Computed values

gaseous V(SMe)4, name: tetrakis(methanethiolato)vanadium by G0W0@ωB97X-D3(BJ)//ωB97X-D3(BJ) (remark: not checked against measurements) → binding energy of occupied level 7, counted from the highest, with levels of like energy grouped 10.3 eV, binding energy of occupied level 8, counted from the highest, with levels of like energy grouped 10.5 eV, binding energy of occupied level 9, counted from the highest, with levels of like energy grouped 12.4 eV, binding energy of occupied level 10, counted from the highest, with levels of like energy grouped 12.8 eV, binding energy of occupied level 11, counted from the highest, with levels of like energy grouped 13.0 eV, binding energy of occupied level 12, counted from the highest, with levels of like energy grouped 14.7 eV
gaseous SiF4(NHMe2), name: (dimethylamine)tetrafluorosilicon by G0W0@ωB97X-D3(BJ)//ωB97X-D3(BJ) → binding energy of occupied level 7, counted from the highest, with levels of like energy grouped 15.9 eV, binding energy of occupied level 8, counted from the highest, with levels of like energy grouped 16.1 eV, binding energy of occupied level 9, counted from the highest, with levels of like energy grouped 16.4 eV, binding energy of occupied level 10, counted from the highest, with levels of like energy grouped 16.9 eV, binding energy of occupied level 11, counted from the highest, with levels of like energy grouped 17.7 eV, binding energy of occupied level 12, counted from the highest, with levels of like energy grouped 18.0 eV
gaseous BMeBr2, name: dibromo(methyl)borane by G0W0@ωB97X-D3(BJ)//ωB97X-D3(BJ) → binding energy of occupied level 7, counted from the highest, with levels of like energy grouped 14.9 eV, binding energy of occupied level 8, counted from the highest, with levels of like energy grouped 15.3 eV, binding energy of occupied level 9, counted from the highest, with levels of like energy grouped 16.4 eV
gaseous BMe2(OEt), name: ethoxydimethylborane by G0W0@ωB97X-D3(BJ)//ωB97X-D3(BJ) → binding energy of occupied level 7, counted from the highest, with levels of like energy grouped 14.2 eV, binding energy of occupied level 8, counted from the highest, with levels of like energy grouped 14.4 eV, binding energy of occupied level 9, counted from the highest, with levels of like energy grouped 14.7 eV, binding energy of occupied level 10, counted from the highest, with levels of like energy grouped 15.0 eV, binding energy of occupied level 11, counted from the highest, with levels of like energy grouped 16.4 eV, binding energy of occupied level 12, counted from the highest, with levels of like energy grouped 17.6 eV
gaseous BH3(PMe3), name: trihydrido(trimethylphosphine)boron by G0W0@ωB97X-D3(BJ)//ωB97X-D3(BJ) → binding energy of occupied level 7, counted from the highest, with levels of like energy grouped 15.6 eV, binding energy of occupied level 8, counted from the highest, with levels of like energy grouped 16.5 eV, binding energy of occupied level 9, counted from the highest, with levels of like energy grouped 19.1 eV
gaseous HfEt(NMe2)3, name: tris(dimethylamido)(ethyl)hafnium by G0W0@ωB97X-D3(BJ)//ωB97X-D3(BJ) (remark: not checked against measurements) → binding energy of occupied level 7, counted from the highest, with levels of like energy grouped 13.0 eV, binding energy of occupied level 8, counted from the highest, with levels of like energy grouped 13.8 eV, binding energy of occupied level 9, counted from the highest, with levels of like energy grouped 14.4 eV, binding energy of occupied level 10, counted from the highest, with levels of like energy grouped 15.0 eV, binding energy of occupied level 11, counted from the highest, with levels of like energy grouped 15.4 eV, binding energy of occupied level 12, counted from the highest, with levels of like energy grouped 16.0 eV
gaseous c-C4F8O, name: octafluorotetrahydrofuran by G0W0@ωB97X-D3(BJ)//ωB97X-D3(BJ) → binding energy of occupied level 7, counted from the highest, with levels of like energy grouped 17.2 eV, binding energy of occupied level 8, counted from the highest, with levels of like energy grouped 17.7 eV, binding energy of occupied level 9, counted from the highest, with levels of like energy grouped 18.1 eV
gaseous HNO3, name: nitric acid by G0W0@ωB97X-D3(BJ)//ωB97X-D3(BJ) → binding energy of occupied level 7, counted from the highest, with levels of like energy grouped 19.8 eV